Calculated properties

crystal, case, method, remark, result
aqueous-phase rupture of the Si–O linkage by the HF/H3O⁺ pair in hafnium silicate modeled as the cluster Si(OH)3-OHf(OH)3, "3 further explicit waters, etchant at 1 mol/L, its parts already together, associative path", LC-ωPBE-D3(BJ)/SMD//B3LYP-D4, "this method missed its lab check; includes the metal's uptake of water; the metal may hold too few waters; forms with a further bridge, which can be much lower, were left out", "Gibbs energy of the reactant complex relative to the separated reactants (25 °C) -87.1 kJ/mol; Gibbs energy of the first intermediate relative to the separated reactants (adduct, 25 °C) -59.6 kJ/mol; Gibbs energy of the second transition state relative to the separated reactants (2 H transfers, 25 °C) -26.1 kJ/mol; Gibbs energy of the second intermediate relative to the separated reactants (adduct, 25 °C) -66.1 kJ/mol; Gibbs energy of the third transition state relative to the separated reactants (Si-O breaks, 25 °C) -37.9 kJ/mol; Gibbs energy of the product complex relative to the separated reactants (25 °C) -66.5 kJ/mol"
the aqueous cleavage of the Si-N bond of Si(NH2)2(OH)-NHSiH3 (a cluster model of silicon nitride) by water (helped by NH4⁺), "3 further explicit waters, etchant at 1 mol/L, associative path", ωB97M-V/C-PCM//B3LYP-D4, this method missed its lab check, "Gibbs energy of the reactant complex relative to the separated reactants (25 °C) 27.3 kJ/mol; Gibbs energy of the first transition state relative to the separated reactants (Si-O forms and H transfer, 25 °C) 49.1 kJ/mol; Gibbs energy of the first intermediate relative to the separated reactants (adduct, 25 °C) -2.2 kJ/mol; Gibbs energy of the second transition state relative to the separated reactants (H transfer, 25 °C) 29.6 kJ/mol; Gibbs energy of the second intermediate relative to the separated reactants (adduct, 25 °C) 5.5 kJ/mol; Gibbs energy of the third intermediate relative to the separated reactants (adduct, 25 °C) 21.5 kJ/mol"
the aqueous cleavage of the Si-N bond of Si(OSiH3)2(NH2)-NHSiH3 (a cluster model of silicon oxynitride) by HF, "3 further explicit waters, etchant at 1 mol/L, associative path", PBE0-D3(BJ)/SMD//B3LYP-D4, this method missed its lab check, "Gibbs energy of the reactant complex relative to the separated reactants (25 °C) 11.1 kJ/mol; Gibbs energy of the first transition state relative to the separated reactants (Si-F forms, 25 °C) 26.4 kJ/mol; Gibbs energy of the first intermediate relative to the separated reactants (adduct, 25 °C) -21.9 kJ/mol; Gibbs energy of the second transition state relative to the separated reactants (Si-O forms, 25 °C) 24.7 kJ/mol; Gibbs energy of the second intermediate relative to the separated reactants (adduct, 25 °C) 15.6 kJ/mol; Gibbs energy of the third transition state relative to the separated reactants (2 H transfers, 25 °C) 25.4 kJ/mol"
aqueous-phase oxidation of SiH2(GeH3)-GeH3 (a model cluster for SiGe) with H2SO5 at the Si-Ge bond, "3 further explicit waters, etchant at 1 mol/L, its parts already together, one-step oxidation", ωB97M-V/C-PCM//B3LYP-D4, this method missed its lab check, "Gibbs energy of the reactant complex relative to the separated reactants (25 °C) 39.6 kJ/mol; Gibbs energy of the transition state relative to the separated reactants (Si-O forms, Ge-O forms, Si-Ge breaks, O-O breaks and 2 H transfers, 25 °C) 149.3 kJ/mol; Gibbs energy of the product complex relative to the separated reactants (25 °C) -417.2 kJ/mol"
"Si–O scission (cluster: Si(CH3)3-OSiH3, model for: low-k OSG, etchant: H2SO4, solvent: water)", "3 further explicit waters, etchant at 1 mol/L, its parts already together, direct path with no adduct", ωB97M-V/SMD//B3LYP-D4, this method missed its lab check, "Gibbs energy of the reactant complex relative to the separated reactants (25 °C) 22.7 kJ/mol; Gibbs energy of the transition state relative to the separated reactants (Si-O forms, Si-O breaks and 2 H transfers, 25 °C) 88.1 kJ/mol; Gibbs energy of the product complex relative to the separated reactants (25 °C) 25.7 kJ/mol"
Si-Si bond cleavage in Si(OH)3-SiH3 (a cluster model of silicon) by F⁻ in aqueous solution, "3 further explicit waters, etchant at 1 mol/L, associative path", PBE0-D3(BJ)/SMD//B3LYP-D4, this method missed its lab check, "Gibbs energy of the reactant complex relative to the separated reactants (25 °C) 6.8 kJ/mol; Gibbs energy of the first transition state relative to the separated reactants (Si-F forms, 25 °C) 46.0 kJ/mol; Gibbs energy of the first intermediate relative to the separated reactants (adduct, 25 °C) 32.2 kJ/mol; Gibbs energy of the second transition state relative to the separated reactants (Si-Si breaks, 25 °C) 51.3 kJ/mol; Gibbs energy of the second intermediate relative to the separated reactants (with the bond broken and a new group on the center, 25 °C) 20.9 kJ/mol; Gibbs energy of the third transition state relative to the separated reactants (H transfer, 25 °C) 21.1 kJ/mol"
the aqueous cleavage of the Si-N bond of Si(NH2)F2-NHSiH3 (a cluster model of silicon nitride) by OH⁻, "3 further explicit waters, etchant at 1 mol/L, associative path", r2SCAN-D4/SMD//B3LYP-D4, this method missed its lab check, "Gibbs energy of the reactant complex relative to the separated reactants (25 °C) 23.3 kJ/mol; Gibbs energy of the first transition state relative to the separated reactants (Si-O forms and H transfer, 25 °C) 39.6 kJ/mol; Gibbs energy of the first intermediate relative to the separated reactants (adduct, 25 °C) -44.2 kJ/mol; Gibbs energy of the second transition state relative to the separated reactants (H transfer, 25 °C) -1.6 kJ/mol; Gibbs energy of the second intermediate relative to the separated reactants (adduct, 25 °C) -0.9 kJ/mol; Gibbs energy of the third transition state relative to the separated reactants (Si-N breaks and H transfer, 25 °C) -0.5 kJ/mol"
OH⁻-induced Si–Si cleavage of Si(OH)3-SiH3 in water (cluster model for Si), "2 further explicit waters, etchant at 1 mol/L, associative path", ωB97M-V/SMD//B3LYP-D4, this method missed its lab check, "Gibbs energy of the reactant complex relative to the separated reactants (25 °C) -25.1 kJ/mol; Gibbs energy of the first transition state relative to the separated reactants (Si-O forms and H transfer, 25 °C) 20.7 kJ/mol; Gibbs energy of the first intermediate relative to the separated reactants (adduct, 25 °C) 0.8 kJ/mol; Gibbs energy of the second transition state relative to the separated reactants (Si-Si breaks, 25 °C) 1.6 kJ/mol; Gibbs energy of the second intermediate relative to the separated reactants (with the bond broken and a new group on the center, 25 °C) -35.4 kJ/mol; Gibbs energy of the third transition state relative to the separated reactants (H transfer, 25 °C) -30.1 kJ/mol"
the aqueous cleavage of the Ge-H bond of Ge(SiH3)F2-H (a cluster model of SiGe) by HF2⁻, "3 further explicit waters, etchant at 1 mol/L, associative path", ωB97M-V/C-PCM//B3LYP-D4, this method missed its lab check, "Gibbs energy of the reactant complex relative to the separated reactants (25 °C) 8.1 kJ/mol; Gibbs energy of the first intermediate relative to the separated reactants (adduct, 25 °C) 7.3 kJ/mol; Gibbs energy of the second intermediate relative to the separated reactants (adduct, 25 °C) 64.4 kJ/mol; Gibbs energy of the third transition state relative to the separated reactants (Ge-H breaks and H transfer, 25 °C) 102.5 kJ/mol; Gibbs energy of the product complex relative to the separated reactants (25 °C) -32.3 kJ/mol"
reaction in which water breaks the Si-H bond of aqueous Si(OH)2F-H, "3 further explicit waters, in pure water, associative path", r2SCAN-D4/SMD//B3LYP-D4, this method missed its lab check, "Gibbs energy of the reactant complex relative to the separated reactants (25 °C) 2.9 kJ/mol; Gibbs energy of the first transition state relative to the separated reactants (Si-O forms and 2 H transfers, 25 °C) 50.2 kJ/mol; Gibbs energy of the intermediate relative to the separated reactants (adduct, 25 °C) 48.0 kJ/mol; Gibbs energy of the second transition state relative to the separated reactants (Si-H breaks and H transfer, 25 °C) 61.2 kJ/mol; Gibbs energy of the product complex relative to the separated reactants (25 °C) -78.6 kJ/mol"
the aqueous cleavage of the Si-Cl bond of SiH(SiH3)2-Cl (a cluster model of silicon after a halogen's etch) by water, "3 further explicit waters, in pure water, associative path", ωB97M-V/C-PCM//B3LYP-D4, this method missed its lab check, "Gibbs energy of the reactant complex relative to the separated reactants (25 °C) 23.0 kJ/mol; Gibbs energy of the intermediate relative to the separated reactants (adduct, 25 °C) 16.0 kJ/mol; Gibbs energy of the second transition state relative to the separated reactants (Si-Cl breaks and H transfer, 25 °C) 23.8 kJ/mol; Gibbs energy of the product complex relative to the separated reactants (25 °C) 14.8 kJ/mol"
Si–O bond cleavage in SiF3-OSi(OH)F2 (a cluster model of SiO2) by HF in aqueous solution, "3 further explicit waters, etchant at 1 mol/L, associative path", ωB97M-V/SMD//B3LYP-D4, this method missed its lab check, "Gibbs energy of the reactant complex relative to the separated reactants (25 °C) 15.5 kJ/mol; Gibbs energy of the first transition state relative to the separated reactants (Si-F forms and H transfer, 25 °C) 20.8 kJ/mol; Gibbs energy of the first intermediate relative to the separated reactants (adduct, 25 °C) -12.1 kJ/mol; Gibbs energy of the second transition state relative to the separated reactants (Si-O forms, 25 °C) 6.5 kJ/mol; Gibbs energy of the second intermediate relative to the separated reactants (adduct, 25 °C) 3.5 kJ/mol; Gibbs energy of the third intermediate relative to the separated reactants (adduct, 25 °C) -9.3 kJ/mol"
HF-induced splitting of Y(OH)2(H2O)-OY(OH)2(H2O) (Y2O3 model cluster) at its Y–O bond with H3O⁺ as co-reactant under aqueous conditions, "3 further explicit waters, etchant at 1 mol/L, its parts already together, a path on which the metal first binds the new group", ωB97M-V/SMD//B3LYP-D4, "this method missed its lab check; includes the metal's uptake of water; the metal may hold too few waters; forms with a further bridge, which can be much lower, were left out", "Gibbs energy of the reactant complex relative to the separated reactants (25 °C) -185.3 kJ/mol; Gibbs energy of the first transition state relative to the separated reactants (Y-F forms, 25 °C) -166.5 kJ/mol; Gibbs energy of the first intermediate relative to the separated reactants (with the bond whole and a new group other than water on the metal, 25 °C) -195.0 kJ/mol; Gibbs energy of the second transition state relative to the separated reactants (2 H transfers, 25 °C) -164.6 kJ/mol; Gibbs energy of the second intermediate relative to the separated reactants (with the bond whole and a new group other than water on the metal, 25 °C) -168.0 kJ/mol; Gibbs energy of the product complex relative to the separated reactants (25 °C) -156.0 kJ/mol"
the aqueous cleavage of the Si-H bond of Si(GeH3)(SiH3)(OH)-H (a cluster model of SiGe) by F⁻, "3 further explicit waters, etchant at 1 mol/L, associative path", PBE0-D3(BJ)/SMD//B3LYP-D4, this method missed its lab check, "Gibbs energy of the reactant complex relative to the separated reactants (25 °C) 17.9 kJ/mol; Gibbs energy of the first transition state relative to the separated reactants (Si-F forms, 25 °C) 46.9 kJ/mol; Gibbs energy of the first intermediate relative to the separated reactants (adduct, 25 °C) 29.1 kJ/mol; Gibbs energy of the second intermediate relative to the separated reactants (with the bond broken and a new group on the center, 25 °C) 83.1 kJ/mol; Gibbs energy of the third transition state relative to the separated reactants (2 H transfers, 25 °C) 78.5 kJ/mol; Gibbs energy of the product complex relative to the separated reactants (25 °C) -33.9 kJ/mol"
the aqueous cleavage of the Sc-N bond of Sc(OH)2(H2O)-NHSc(OH)2(H2O) (a cluster model of ScN) by OH⁻, "3 further explicit waters, etchant at 1 mol/L, hydrolysis", r2SCAN-D4/SMD//B3LYP-D4, "this method missed its lab check; includes the metal's uptake of water; the metal may hold too few waters; forms with a further bridge, which can be much lower, were left out", "Gibbs energy of the reactant complex relative to the separated reactants (25 °C) -77.0 kJ/mol; Gibbs energy of the transition state relative to the separated reactants (Sc-N breaks and H transfer, 25 °C) -43.1 kJ/mol; Gibbs energy of the product complex relative to the separated reactants (25 °C) -115.9 kJ/mol"
"hydrolysis of a silicon nitride cage cluster (Si4(NH)6, Si(NH2)-NH at the reacting corner, H at the others) at that corner's Si–N bond in water with assistance from H3PO4", "3 further explicit waters, etchant at 1 mol/L, associative path", PBE0-D3(BJ)/SMD//B3LYP-D4, this method missed its lab check, "Gibbs energy of the reactant complex relative to the separated reactants (25 °C) -18.6 kJ/mol; Gibbs energy of the first transition state relative to the separated reactants (Si-O forms, 25 °C) 1.6 kJ/mol; Gibbs energy of the intermediate relative to the separated reactants (adduct, 25 °C) -13.4 kJ/mol; Gibbs energy of the second transition state relative to the separated reactants (Si-N breaks and H transfer, 25 °C) -9.3 kJ/mol; Gibbs energy of the product complex relative to the separated reactants (25 °C) -112.2 kJ/mol"